Calculated properties

With optB88-vdW//r²SCAN+rVV10, we obtain for the reaction O-H* + PH2(tBu) → O-PH(tBu)* + H2 (PH2(tBu) = (tert-butyl)phosphine) on amorphous SiO2 surface bearing 4.1 OH groups per nm² (supercell area of 1.45 nm²) (remark: r2SCAN+rVV10 missed its lab check on barriers; one patch of a glass that a learned potential made; the slab has a lower form) an activation energy from the adsorbed state of 2.74 eV and a ΔE‡ relative to the separated reactants of 1.70 eV.
Calculations on the etch step H2O2(g) → H2O (near the surface, with no covalent bond to it) + O (on a further Si and its neighbour Si), with the surface's Si-Si parted (the first reaction of H2O2 near the Si-Si dimer bond of (*Si)2(*SiH)SiH; biaxially strained by +2%) on silicon (100) surface in the 2×1 reconstruction with one hydrogen atom at each end of every dimer (in-plane cell area of 1.23 nm²) with r²SCAN+rVV10 (remark: this method missed its lab check on barriers; another bond may react more easily) yield an activation barrier relative to the adsorbed reactants of 0.75 eV, a saddle-point energy relative to the separated-reactant asymptote of 0.45 eV, a backward activation energy Ea,b of 5.49 eV and a ΔE‡_overall (maximum of Ej − Ei with state j after state i) of 0.75 eV.